Computed values

With HSE06 at r2SCAN's lattice, we obtain for a N–Sr defect pair (N$_{O}$–Sr$_{Zr}$) in monoclinic zirconium dioxide (space group P2$_{1}$/c) (charge +3, at a 3-fold site of O, C1 symmetry) an average N–O bond length over 2 bonds to the defect N of 1.248 angstrom.
Calculations on the wet-etch step in which HF in water breaks the Ge-O bond of Ge(OH)F$_{2}$-OSiH$_{3}$ (cluster model of the oxide formed on SiGe) (3 further explicit waters, etchant at 1 mol/L, associative path) with PBE0-D3(BJ)/SMD//B3LYP-D4 (remark: this method missed its lab check; another path, with a much lower barrier, may be taken instead) yield a Gibbs free energy barrier at 25 °C (largest rise from the reactants or any preceding minimum) of 37.0 kJ/mol and a per-bond log10 TST rate (rate in s⁻¹) for 1 M etchant at T = 25 °C of 6.3.
Calculations on Si3N4 (space group P31c) (α-Si3N4-type structure, in tension along [0001], other stresses relaxed) with r²SCAN yield a lowest zone-centre optical phonon frequency at 22.5% tensile strain, negative if imaginary of 5.44 THz.
Calculations on the reaction CuCl* → Cu* + Cl* on Al-terminated θ-CuAl2(001) precovered with 6.2 C2H5 per nm² (1.46 nm² cell) with harmonic transition-state theory on r2SCAN+rVV10//rev-vdW-DF2 (remark: the same calculation in rev-vdW-DF2 missed its lab check on clean surfaces' barriers; the layer has a lower arrangement that the search missed; the surface itself rearranges; any barrier to entering the layer is left out) yield a log10 of the unblocked reaction probability per gas-surface encounter at 300 °C (no blocking by the layer) of 0.0.
With r2SCAN+rVV10, we obtain for the band of the rock of CH3 bonded to N (mixed with the N-C stretch of CH2 bonded to C and N; rock of CH3 bonded to C; the higher in wavenumber of 2 such; 3 modes per cell) at the reacting site after the step O-H* + Hf(NEtMe)4 → O-Hf(NEtMe)3* + HNEtMe on (2×1)-reconstructed Ge(100) surface with each dimer capped by one OH and one H and all OH on the same side of the row (1.3 nm² cell) (remark: the product may have lower forms) an intensity-weighted mean harmonic frequency of 1245 1/cm.
With r2SCAN+rVV10, we obtain for the band of the symmetric C-H stretch of CH3 bonded to C (one mode per cell) at the reacting site after the step Pt(MeCp)Me3 → Pt(MeCp)Me2* + Me* on Ru(0001) covered by a quarter monolayer of hcp-hollow O in a (2×2) structure (1.0 nm² cell) (remark: such values missed their lab check in r2SCAN+rVV10; the product may have lower forms) an ω$_{harm}$ of 3019 1/cm, a Morse-estimated fundamental ν$_{01}$ of 2891 1/cm and a harmonic frequency of the deuterated isotopologue (D replacing H) of 2171 1/cm.
Calculations on the gas-phase dissociative electron attachment e⁻ + TeMe(NHtBu) → TeMe⁻ + NHtBu with CCSD(T)//ωB97X-D3(BJ) (remark: not checked against measurements) yield an E$_{th}$ (thermochemical, 0 K) of 0.40 eV.
With HSE06-D3(BJ)//r2SCAN+rVV10 with a ωB97M-V cluster correction, we obtain for the reaction (O)2Zr(C5H5)(NMe2)* + H2O → (O)2Zr(C5H5)(OH)* + HNMe2 (co-reactant's ligand exchange; following O-H* + ZrCp(NMe2)3 → O-Zr(C5H5)(NMe2)2* + HNMe2 and then O-H* + O-Zr(C5H5)(NMe2)2* → (O)2Zr(C5H5)(NMe2)* + HNMe2; the grafted Zr is bonded to two O of the surface) on a-SiO$_{2}$ slab with a surface OH concentration of 4.1 per nm² (1.45 nm² cell) (remark: r2SCAN+rVV10 missed its lab check on barriers; a higher saddle may lie on the way; one patch of a glass that a learned potential made; the reference surface relaxed to a lower form) a barrier height ΔE‡ referenced to the adsorbed reactant state of 0.60 eV, a saddle-point energy relative to the reactant asymptote of -0.04 eV, a reverse barrier from the adsorbed products of 1.08 eV and a largest energy rise from any state to any later state along the reaction coordinate, including product desorption of 0.74 eV.
With PW6B95-D3(BJ)//ωB97X-D3(BJ), we obtain for the gas-phase transfer of a methyl group from MeCpPtMe3 to SiCl$_{4}$, yielding MeCpPtMe2Cl and SiCl$_{3}$CH$_{3}$ (remark: not checked against measurements; part of the path wasn't followed, so the barrier may be higher) a H(TS) − H(separated reactants) at 298 K on the singlet (S = 0) surface of 158.1 kJ/mol.
Calculations on the reaction HCOOH* → HCOO* + H* on Ir(111) precovered with 1.2 (EtCp) per nm² (1.61 nm² cell) with optB88-vdW//rev-vdW-DF2 (remark: the same calculation in rev-vdW-DF2 missed its lab check on clean surfaces' barriers; the clean surface's cell may differ in width) yield a transition-state energy relative to that on the clean surface, both referenced to the gas phase of -0.14 eV.
Calculations on Sc on Ga's site next to interstitial F in wurtzite GaN (space group P63mc) (net spin 1 μB at charge 0 and 0 μB at charge -1) with HISS (remark: one charge is never the lowest (negative U); one vibration describes it poorly; such values missed their lab check) yield an effective phonon energy ħΩ in charge state 0, along the 0/-1 configuration coordinate of 22 meV, a dimensionless Huang–Rhys coupling constant S for the defect relaxing in charge state -1 from its charge 0 geometry of 50, an effective phonon energy ħΩ in charge state -1, along the 0/-1 configuration coordinate of 41 meV and a PL FWHM (0 K, electron capture, initial charge 0) of 0.43 eV.
With r2SCAN ΔSCF on r2SCAN+rVV10 geometries, we obtain for a C atom (in C9H16HfN2; bonded to H, 2 C and Hf; one of 5 alike) of the adsorbed product of the step O-Hf(C5H5)(NMe2)2* + O → O-Hf(C5H5)(NMe2)(NMeCH2)* + OH (earlier: HfCp(NMe2)3 binds at O-H and loses NMe2 as HNMe2) on hydroxyl-covered monoclinic HfO$_{2}$(-111) with OH densities of 2.3 nm⁻² (terminal) and 2.3 nm⁻² (bridging) (coverage 0.76 per nm²) (remark: its lab check passed, but had no case like this; the product may have lower forms) a C 1s BE (vs. E$_{vac}$ of the adsorbate-free surface, one-point calibration to experiment) of 289.61 eV.
Calculations on N$_{2}$H$_{4}$ adsorbed on Mo(321) already carrying 9.0 CO adsorbates per square nanometre (1.11 nm² cell) with r2SCAN+rVV10//rev-vdW-DF2 (remark: the same calculation in rev-vdW-DF2 missed its lab check on clean surfaces; the layer rearranges into a lower form than its reference; the layer has a lower arrangement that the search missed; the search may have missed a lower arrangement of the layer) yield an adsorption energy ΔE$_{ads}$ (exothermic negative) of -2.50 eV.
With GGA-PBEsol, we obtain for structurally amorphous Ta$_{45}$C$_{30}$N$_{25}$ (melt-quenched) (remark: some light atoms bonded to each other; a learned potential made the glass) a gravimetric density of 12.4 g cm⁻³.
With B3LYP-D4/C-PCM, we obtain for the first intermediate in the aqueous cleavage of the Si-Si bond of Si(OH)3-SiH2SiH3 (a cluster model of silicon) by water (3 further explicit waters, in pure water, associative path; at this point: adduct) a Si–Si distance to the leaving group of 2.347 angstrom.
With HISS, we obtain for a W–H defect pair (W$_{Hf}$–H$_{i}$) in ordered Hf$_{0.5}$Zr$_{0.5}$O$_{2}$ (space group Pc) (net spin 1 μB at charge -2 and 0 μB at charge -3, in a metastable form at charge -3) (remark: the host also self-traps holes; such values missed their lab check) a photon energy of vertical emission on hole capture at charge -3, if radiative of 5.21 eV.
Calculations on an O atom (bonded to 4 Zn; 2.71 Å from the defect) at interstitial H (charge -1; as H on metal; nearest metals Zn at 1.7 Å, Ga at 1.8 Å, Zn at 3.1 Å, Zn at 3.2 Å and Ga at 3.2 Å) in a-Ga-Zn-O (cation ratio Ga:Zn = 1:1) with r²SCAN (remark: not checked against measurements; a learned potential made the glass; usually not the lowest form at this charge; without the cell's charged background, about 0.2 eV higher per unit of positive charge; with the core hole its sign may differ) yield an initial-state oxygen 1s core-electron binding energy minus its mean value in the film without defects of -0.19 eV and a ΔE$_{B}$(O 1s, initial state) with respect to the same site in the defect-free cell of -0.33 eV.
Calculations on Sb on Ga's site in zinc-blende GaP (space group F-43m) (charge -1, spin 1/2, about C3v symmetry, nucleus: Sb with 3 P at 2.59 Å, part of the defect and with the most spin) with DD-PBE0 on HSE06 geometries (remark: the isotropic part lacks core polarization) yield a ¹²¹Sb isotropic hyperfine parameter a of 2288 MHz and an anisotropic HFCC A$_{dip}$(¹²¹Sb) (with A∥ = A$_{iso}$ + 2A_dip) of 241 MHz.
With ωB97X-D3(BJ), we obtain for the reactant complex of the gas-phase ligand exchange Cu(acac)2 + SiCl4 → Cu(acac)Cl + SiCl3OC(CH3)(CHC(CH3)(O)) (doublet; acac: acetylacetonate) a d(Si–O) for the bond formed by the reaction of 3.68 angstrom and a Mayer bond index of the Si-O bond that the reaction creates of 0.00.
Calculations on an interstitial O atom in 2H-molybdenum ditelluride (space group P6$_{3}$/mmc) with HSE yield a d$_{NN}$(O–Mo) at q = -1 of 2.07 angstrom.
Calculations on an O atom (bonded to 1 Al at 2.06 Å and 3 Hf at 2.08 to 2.23 Å; bonded to the added Al; 4.4 Å into the monoclinic HfO2(010) from the electrode's outer plane) at Al on Hf's site (3.3 Å into the monoclinic HfO2(010) from the electrode's outer plane) in a stack of monoclinic HfO$_{2}$(010) film with Mo(110) top and bottom electrodes and 5.6 × 10¹⁴ cm⁻² of extra oxygen with r2SCAN ΔSCF (remark: atoms' shifts narrowly missed their lab check; one small model of the interface; atoms move off their sites) yield an O 1s binding energy shift with respect to the same atom without the defect of -0.19 eV.
Calculations on *AlClF$_{2}$ → *AlF$_{2}$ + *Cl on NiAl(100) (Al-terminated) with optB88-vdW//rev-vdW-DF2 (remark: this method puts whole depositions too far uphill) yield a ΔE$_{rxn}$ (species adsorbed separately) of 0.03 eV.
With r²SCAN, we obtain for an O atom (bonded to 2 Ga and 1 Zn at 1.82 to 1.94 Å) (the higher in coupling of 2 such) in a-Ga-Zn-O (cation ratio Ga:Zn = 2:1) (defect-free, quenched sample 3) (remark: such values missed their lab check; a learned potential made the glass) a C_Q (e²qQ/h) of ¹⁷O of 5.80 MHz and a η$_{Q}$ of 0.34.
Calculations on a Ti–vacancy defect pair (Ti$_{Ga}$–V$_{Ga}$) in beta-gallium(III) oxide (space group C2/m) (charge +1, spin 1/2, on the Ga site with 4 O at a mean 1.84 Å and the Ga site with 4 O at a mean 1.84 Å, about C2 symmetry, nucleus: O with 4 Ga at 1.88 to 2.10 Å, 2.79 Å from the atom with the most spin, mean of 2 alike) with HSE (remark: the ground state is unsure; may be spin-contaminated) yield an isotropic hyperfine parameter a for ¹⁷O of -3.12 MHz, a ¹⁷O anisotropic hfi parameter (A∥ − a)/2 of -4.05 MHz, a quadrupolar coupling constant χ of oxygen-17 of -2.31 MHz, a quadrupolar asymmetry parameter η$_{Q}$ of 0.40, a spin density integrated over the atom's Voronoi cell of 0.020 electrons and a s-projected spin magnetization within the atom's PAW sphere of 0.001 electrons.